According to LAK, substitutional Au on the Pt site (AuPt) in RuPtAl2 [Fm-3m, #225] (1 out of 8) (remark: doubtful: it includes the strain energy of another functional's geometry) has a substitution energy of 2.6 eV.
According to HSE06@PBE, the (100) theta-Al2O3 surface (t_film = 11.6 Å) has a calculated direct gap Eg,dir of 6.227 eV. When bulk Al2O3 (sapphire, R-3c) is measured, the band gap is 9.0 eV.
At the DFT-PBEsol level, substitutional Mn on the Si site (MnSi) (site 2 of 5) in ordered Si0.5Ge0.3Sn0.2 [R3m, #160] (6.67% Mn doping) shows a density of states within about 0.4 eV of the Fermi energy of 0.155 states/eV per atom, a DOS spin polarization near EF of 36.63 %, a net μ_spin per cell of 3.473 μ_B and a highest spin moment of any atom of 3.452 μ_B.
At the DFT-PBEsol level, Li2GaAlO4 [C2/m, #12] shows a minimum nearest-neighbour distance of 1.929 Å.
According to LDA+U, Fe substituting for Ru in a sheet of RuOCl2 (under -1% of biaxial strain in its plane, 11.1% Fe) (remark: doubtful: the k-mesh, or the interpolation on it, may be too coarse) has a work function φ of 6.2 eV.
At the DFT-PBEsol level, the (100) TiBrCl surface [P4/nmm, #129] (t_film = 6.9 Å) shows an electron affinity (EA) of 3.6 eV.
At the revTPSS level, Li4Cd2SiGeO8 [C2, #5] (remark: doubtful: it includes the strain energy of another functional's geometry) shows a ΔHf of -1.9 eV/atom.
According to DFT-HSE06, zinc-blende InSb has a calculated Eg of 0.2 eV. Measurements on it find a band gap of 0.18 eV (zincblende, 298 K).
According to DFT-PBEsol, the (110) surface of rock-salt NaCl [Fm-3m] (4.0 Å film) has a surface formation energy of 0.3 J/m². In the lab, NaCl (Fm-3m) shows a surface energy of 0.3 J/m² (in air, splitting).
According to revPBE, Hf3AlN [Cmcm, #63] (remark: doubtful: it includes the strain energy of another functional's geometry) has a ΔHf of -0.9 eV/atom.
At the MEAM (force field) level, the (311) beta-Co surface (t_film = 10.4 Å) shows a surface formation energy of 2.3 J/m². In the lab, Co (Fm-3m) shows a mean surface energy of 2.282 J/m² (high temperature, near melting point).
At the r²SCAN+D3(BJ) level, As substituting for S (site 2 of 4) in TiMoS4 [R3m] (1 in 16) shows a density of states within about 0.4 eV of the Fermi energy of 0.252 states/eV per atom.